First-principles data

| Formula | Space group | Case | Theory | Remark | Lowest principal value of the elastic dipole (positive if it expands the crystal) (charge -1, Fermi level at the valence band top) [eV] | Middle principal value of the elastic dipole (positive if it expands the crystal) (charge -1, Fermi level at the valence band top) [eV] | Highest principal value of the elastic dipole (positive if it expands the crystal) (charge -1, Fermi level at the valence band top) [eV] |
|---|---|---|---|---|---|---|---|
| wurtzite AlN | P63mc | C on N's site next to Sc on Al's site, in its lowest form at each charge | DD-r2SCAN | the pair may not be bound; not checked against measurements | 3.0 | 22.5 | 22.5 |